## Rh2Ir2RuCuW2 (space group #21)
MS2 results
average DOS within approximately ±0.4 eV of the Fermi level: 0.613 states/eV per atom

## tin lead silicide Sn5Pb4Si3 (space group #156)
LDA results
average DOS within approximately ±0.4 eV of the Fermi level: 0.234 states/eV per atom

## Mn2Ru4Al3In3 (space group I4/mmm), on the lattice of Mn2Fe4Al3In3
LDA results
average DOS within approximately ±0.4 eV of the Fermi level: 0.989 states/eV per atom
spin polarisation in the vicinity of the Fermi level: -17.19 %
maximum site-projected spin moment: 2.964 μB

## chromium iron iridium nitride Cr5FeIr2N2 (space group #139)
r2SCAN results
remark: doubtful: two programs disagree under PBEsol
average DOS within approximately ±0.4 eV of the Fermi level: 0.851 states/eV per atom
maximum site-projected spin moment: 2.968 μB
ΔH_mix relative to Cr3IrN (Pm-3m) and Fe3IrN (Pm-3m): -84.02 meV/atom

## PtNi3 (space group R-3m)
HSE12 results
average DOS within approximately ±0.4 eV of the Fermi level: 0.300 states/eV per atom
spin polarisation in the vicinity of the Fermi level: -46.22 %
maximum site-projected spin moment: 1.258 μB

## calcium molybdenum oxide CaMo2O5 (space group #11), +3% biaxial strain in the (100) plane, other dimensions held
r2SCAN+SOC results
average DOS within approximately ±0.4 eV of the Fermi level: 0.434 states/eV per atom

## Zr2SSe2Te (space group #6)
vdW-DF3-opt2 results
average DOS within approximately ±0.4 eV of the Fermi level: 0.192 states/eV per atom

## LiCa4P3N6 (space group Im-3m), on the lattice of LiCa4B3N6
PBEsol results
average DOS within approximately ±0.4 eV of the Fermi level: 0.458 states/eV per atom